Computed values

Q: What does r2SCAN give for trigonal CdZnSeS (P3m1)?
A: The bulk modulus is 62 GPa.

Task: estimate the r2SCAN result for monoclinic Rb3K2PuO6 (C2/m).
Answer: effective mass of electrons 31.00 m₀

Q: What does r²SCAN+rVV10 give for BaAg2AlTe4 (I-42m)?
A: The density of states at the Fermi energy is 0.40 per eV per atom.

Task: estimate the r²SCAN+rVV10 result for monoclinic BiSbS3 (C2/m).
Answer: electron effective mass parallel to the layers 0.76 m₀, electron DOS mass m_de 1.9 m₀, N_C (300 K) 6.7e+19 cm^-3, gap to the next-higher conduction band 0.53 eV, hole eff. mass 0.60 m₀ and in-plane hole effective mass 1.1 m₀

Task: estimate the r2SCAN result for trigonal Pd6BP (P-31c).
Answer: real permittivity ε′ at 633 nm -3.1 and imaginary part of the dielectric function at 633 nm 16

Task: estimate the r2SCAN result for orthorhombic Ca2Pd3Al5 (Ibam).
Answer: V_zz at the Ca nucleus 1.52 ×10²¹ V/m², η of the EFG at Ca 0.14, unsigned quadrupole coupling constant (QCC) of Ca 1.50 MHz and highest Ca NQR frequency 0.321 MHz

Task: estimate the r2SCAN result for TiRhIr (P63/mmc).
Answer: Ti–Rh nearest-neighbor distance 2.48 Å and first-neighbor distance r(Ir–Ir) 2.68 Å

Q: What does r2SCAN give for monoclinic Fe2P3Se (Pm)?
A: The plasma energy ħω_p is 2.05 eV, the r.m.s. Fermi speed is 3.66 ×10⁵ m/s, the λ × ρ_0 is 43.7 ×10⁻¹⁶ Ω m², the ω_p,min is 1.22 eV, the maximum plasma frequency is 2.99 eV and the ρλ product along the best axis is 21.0 ×10⁻¹⁶ Ω m².

Task: estimate the r2SCAN result for orthorhombic Mg5Pd2Au (Pbam).
Answer: Mg–Au nearest-neighbor distance 2.69 Å and Mg–Pd nearest-neighbor distance 2.73 Å

Task: estimate the r2SCAN result for rhombohedral ZrW2Mn9 (R-3m).
Answer: V_zz at the Zr nucleus -3.28 ×10²¹ V/m², η of the EFG at Zr 0.38, unsigned quadrupole coupling constant (QCC) of Zr 13.9 MHz, highest Zr NQR frequency 4.07 MHz, V_zz at the W nucleus 2.78 ×10²¹ V/m² and η of the EFG at W 0.20

Task: estimate the r²SCAN+rVV10 result for triclinic C24H16HgMn2N4S6Sb2 (P-1).
Answer: dE_g/dP -77.2 meV/GPa, calculated derivative of the band gap with respect to ln V 1.14 eV, calculated logarithmic volume derivative of the minimum direct bandgap 1.17 eV, logarithmic volume derivative of the magnetic moment 0.04 and inverse volume compressibility 14.8 GPa

Q: What does r2SCAN give for Ca3Ag8Ga3 (Immm)?
A: The formation enthalpy is -0.21 eV/atom.